First-principles data

r²SCAN predicts that polar orthorhombic (Pca21) Hf0.5Zr0.5O2 (clamped to the polar phase's (001) plane at +2% biaxial strain, in its own lowest orientation, one quasi-random Hf16Zr16O64 cell) (remark: not checked against measurements) has a calculated energy gap of 4.53 eV. r2SCAN+rVV10 gives the band of the antisymmetric B-H stretch of BH2 bonded to two Ge (one mode per cell) at the reacting site after the step BH3(g) → BH2* + H* (at the two atoms of one dimer (bare Ge and bare Ge)) on clean, 2×1-reconstructed (001) face of silicon (cell area 2.4 nm²) (remark: the product may have lower forms) a harmonic normal-mode frequency of 2611 cm^-1, an anharmonic vibrational frequency in the Morse approximation of 2507 cm^-1 and a harmonic wavenumber ν̃ of the deuterated analogue (D instead of H) of 1954 cm^-1. RPBE//rev-vdW-DF2 predicts that the reaction Ru(Cp)* → Ru(cyclo[CCHCHCHCH])* + H* on Ru(0001) precovered with 3.9 N per nm² (surface cell area 1.02 nm²) (remark: the layer rearranges into a higher form than its reference, and a lower one may exist; the search may have missed a lower arrangement of the layer) has an activation barrier relative to the adsorbed reactant of 1.48 eV and an activation barrier for the back reaction starting from separately adsorbed products of 0.44 eV. r2SCAN-D4//ωB97X-D3(BJ) gives the prereaction complex for gas-phase formation of Zn(NH2NH)Cl and HCl from ZnCl2 and N2H4 by protonolysis (spin singlet) (remark: not checked against measurements) an enthalpy change from the free reactants at 298 K of -103.6 kJ/mol. rev-vdW-DF2 predicts that an adsorbed S adatom on a free-standing single puckered layer of SnS has a preferred charge state when the Fermi level lies at the middle of the band gap of 0.00 e. RPBE//rev-vdW-DF2 predicts that the reaction SiOCH3* → CH3O* + Si* on Si-terminated HfSi(210) (axes b < c < a) has an activation barrier relative to the adsorbed reactant of 0.33 eV. r²SCAN gives a hafnium-for-aluminum substitution neighboring a hydrogen interstitial defect (Hf(Al)–H(i)) in α-Al2O3 (charge -2, C1 symmetry, local vibrational mode: the 2nd highest of 3) a fractional contribution of the defect's hydrogen atom to the kinetic energy of the mode of 0.97 and an angle of the mode eigenvector to the crystallographic c axis at the defect's hydrogen atom of 42 °. r2SCAN ΔSCF on r2SCAN+rVV10 geometries predicts that an N atom (in C2H6N; bonded to 2 C, and to 2 Rh of the surface) of reacted Sn(NMe2)4 (split into C6H18N3Sn (on Rh) and C2H6N (on Rh)) on bare Rh(111) slab (adsorption density 1.01 nm⁻²) (remark: not checked against measurements; other products may be lower) has a N 1s BE shift vs. N bonded to 2 C and Sn in Sn(NMe2)4(g) (WF of adsorbate-free surface added) of 0.19 eV, a N 1s core-level shift excluding final-state screening (vs. N coordinated to 2 C and one Sn in Sn(NMe2)4 gas, adsorbate-free substrate work function added) of 3.01 eV and a final-state (screening) part of the N 1s shift (relative to N bonded to 2 C and Sn in gaseous Sn(NMe2)4, after adding the adsorbate-free surface's work function) of -2.82 eV. RPBE//rev-vdW-DF2 gives CH4* dissociation to CH3* and H* on C54-phase TiSi2(131) with mixed Si/Ti termination (indexed with a < b < c) an activation barrier relative to the adsorbed reactant of 1.05 eV and a transition-state energy relative to the gas-phase reactant of 1.02 eV. r2SCAN+rVV10//rev-vdW-DF2 gives the reaction Al(EtCp)(CH3)2* → Al(EtCp)(CH3)* + CH3* on Al-terminated RuAl(100) (remark: this method puts whole depositions too far uphill) a reaction energy relative to isolated adsorbed species, without coadsorbate interactions of 0.22 eV. r2SCAN+SOC predicts that La3Al11 (space group Immm) (relaxed using the r2SCAN functional, a the shortest axis and c the longest) has a ρλ along the a axis at constant λ of 27.5 ×10⁻¹⁶ Ω m², a (ρ₀λ)_b, constant mean free path of 25.2 ×10⁻¹⁶ Ω m², a ρ₀λ product along c (constant mean free path approximation) of 25.3 ×10⁻¹⁶ Ω m² and a ρλ (constant λ, from direction-averaged σ) of 25.9 ×10⁻¹⁶ Ω m². LDA gives wurtzite ZnO with Ge on 4.17% of the cation sites and compensating vacancies on 4.17% of the cation sites (stress-free, one quasi-random Zn44Ge2O48 cell) (remark: the same calculation in r2SCAN+rVV10 missed its lab check) an ε_∞ perpendicular to c of 4.90 and an extraordinary component of the high-frequency dielectric tensor, E ∥ c of 4.96. optB88-vdW//rev-vdW-DF2 predicts that adsorbed H2 on Ir(211) (remark: the same calculation in rev-vdW-DF2 missed its lab check on binding energies; some starts fell apart, so it may be short-lived) has a ΔG of adsorption at 200 °C and a pressure of 10 Pa, harmonic adsorbate model of 0.63 eV, a ΔG of adsorption at 300 °C and a pressure of 10 Pa, harmonic adsorbate model of 0.76 eV and a ΔG of adsorption at 400 °C and a pressure of 10 Pa, harmonic adsorbate model of 0.89 eV. r2SCAN+rVV10 on rescaled r2SCAN geometries predicts that interstitial hydrogen diffusion in Ta2AlC (space group P63/mmc) (remark: not checked against measurements) has a migration energy E_m within the (001) plane excluding ZPE of 0.49 eV and an activation energy for migration in the (001) plane including r2SCAN zero-point energy of 0.51 eV. ωB97X-D3(BJ) predicts that gaseous Ir(Me-amd)(C2H4)2⁻ (doublet, anion of: (N,N'-dimethylacetamidinato)bis(ethylene)iridium) has a shortest centre–ligand Ir–N bond distance of 2.165 Å, a max. central atom-ligand distance d(Ir-N) of 2.397 Å, a shortest centre–ligand Ir–C bond distance of 2.077 Å, a max. central atom-ligand distance d(Ir-C) of 2.108 Å, a C2H4-Ir-C2H4 angle of 135 degrees and a smallest C2H4-Ir-N angle of 100 degrees. ωB97X-D3(BJ) gives gaseous Ru(CO)4(SMe2)⁺ (doublet, cation of: tetracarbonyl(dimethyl sulfide)ruthenium) a Hirshfeld spin pop. per CO ligand (max) of 0.09 and a Hirshfeld spin population on the dimethyl sulfide ligand of 0.05.